* Al2CTe (I-42d, No. 122): r2SCAN energy cost of the most favourable interchange of two atoms of different species 5.72 eV
* HgCd2S3 (Cc), neutral S vacancy, S-rich: HSE06 ΔEf 2.08 eV
* Ba3GaN3 (P6_3/m, No. 176): r2SCAN magnetization M 0.00 Bohr magnetons per atom
* MgNbBr6 (P-31c, No. 163): r²SCAN+rVV10 mass density 4.24 g cm⁻³, energy above the lowest-energy combination of other phases 36 meV/atom, cohesive energy per atom 3.45 eV/atom
* Y3Pt5Cu2 (P4/mbm, No. 127): r2SCAN magnetization M 0.00 Bohr magnetons per atom
* cubic SrVO3 (Pm-3m, No. 221): PBEsol B0 201 GPa
* NdCuIn (P-62m): r2SCAN E_f -0.46 eV/atom
* tetragonal perovskite SrHfO3: r2SCAN E_f -3.65 eV/atom [measured: SrHfO3 (monoclinic): formation enthalpy -1783.6 kJ/mol (298 K)]
* Ca2CuO3 (Immm): r2SCAN E_f -2.42 eV/atom
* Gd2S3-type Y2O3 (Pnma), interstitial O: r²SCAN, against HSE06's band edges acceptor level above the VBM 1.71 eV, deepest defect level measured from the nearest band edge 1.71 eV
* TbGeBi (Cmcm, No. 63): r²SCAN+rVV10 (remark: 4f moments left out) magnetization M 0.00 Bohr magnetons per atom
* BiCuTe2 (Pnma, No. 62): r²SCAN+D4 computed band gap 0.39 eV
* Sr8HgBi5 (I-4, No. 82): r²SCAN+rVV10 B0 30 GPa
* Mg4Au3In (R-3m, No. 166): r2SCAN mean atomic volume 18.4 Å³/atom
* RbIrS2 (R-3m, No. 166), V_Ir^{0}, in the iridium-rich limit: r2SCAN ΔEf 3.28 eV
* InSbTe3 (R3m, No. 160), V_Te^{0}, in the tellurium-rich limit: r²SCAN+rVV10 ΔEf 1.49 eV
* Ti3N (R-3c, No. 167): r2SCAN mass density 4.75 g cm⁻³, energy above the lowest-energy combination of other phases 27 meV/atom, cohesive energy per atom 5.78 eV/atom, Fermi-level density of states 0.75 per eV per atom
* Y3C (R-3m, No. 166): r²SCAN+D4 (remark: the magnetic order is undecided) magnetization M 0.15 Bohr magnetons per atom
* Li2Ti6O13 (C2/m, No. 12): r2SCAN E_f -3.19 eV/atom
* (100)-oriented V5Si3 surface (I4/mcm, No. 140): r2SCAN surface energy 2.72 J m-2
* AgMo2SbO8 (C2/m, No. 12): HSE06 computed band gap 2.36 eV
* SrCaAl2Si2N6 (P1), (011) surface: r2SCAN surface energy 1.78 J m-2
* (001)-oriented La3Pd4Sb4 surface (Immm, No. 71): r2SCAN work function Φ 2.99 eV
* (22-1)-oriented La2SnTe surface (C2/c, No. 15): r²SCAN+rVV10 surface energy 0.89 J m-2